Calculated properties

DFT-r2SCAN predicts that Al0.67Sc0.33N with 8.33% cation-site Y doping in the layered-hexagonal (h-BN-type) phase, layers held planar (wz (0001) in-plane lattice, ε∥ = +3%, 1 SQS, Al28Sc16Y4N48) (remark: not checked against measurements) has a lattice constant a of 3.429 Å and a lattice constant c of 4.456 Å.
DFT-PBEsol gives zinc blende AlN with Ca on 8.33% of the cation sites and Zr on 8.33% of the cation sites (stress-free, one quasi-random Al40Ca4Zr4N48 cell) (remark: not checked against measurements) a lattice constant a of 4.491 Å.